When an In atom (bonded to 5 O; 3.36 Å from the defect) at an O vacancy (charge +2; the missing O was bonded to 2 In and 2 Zn; nearest metals Zn at 2.3 Å, Zn at 2.4 Å, In at 2.5 Å, In at 2.6 Å and Zn at 2.9 Å) in amorphous In-Zn-O with In:Zn = 1:3 is calculated with r2SCAN (remark: not checked against measurements; a learned potential made the glass; without the cell's charged background, about 0.2 eV higher per unit of positive charge; with the core hole its sign may differ), the initial-state In 1s core-level shift (CLS) from the mean In binding energy in the defect-free film is 0.03 eV and the initial-state contribution to the In 1s binding energy shift, referenced to the same atom with no defect present is 0.05 eV.
We ran rev-vdW-DF2 on Ru(dmbd)(CO)3 adsorbed on Al-terminated RuAl(100) precovered with 6.2 CH3 per nm² (1.61 nm² cell, dmbd: 2,3-dimethylbutadiene) and found that its total net Bader charge summed over the adsorbate atoms is -0.09 e, its adsorption-induced work function change is -1.10 eV and its largest harmonic frequency of the adsorbed species is 3114 cm-1.
When Sb_Pd substitutional defect in amorphous Pd$_{80}$Si$_{20}$ (site average) is calculated with r2SCAN (remark: this method missed its lab check; a learned potential made the glass; some hops differ from the host atom's; sites were chosen for an easy hop of the host's atom), the Q − Q$_{self}$ for the vacancy hop, with Pd as the self-diffusing atom (barrier difference less binding) is -0.31 eV.
When the reaction CH3OH* → CH2OH* + H* on Ir(111) precovered with 1.9 hfac per nm² (1.61 nm² cell, hfac: hexafluoroacetylacetonate) is calculated with optB88-vdW//rev-vdW-DF2 (remark: not checked against measurements), the energy of reaction with all species adsorbed separately is 0.14 eV.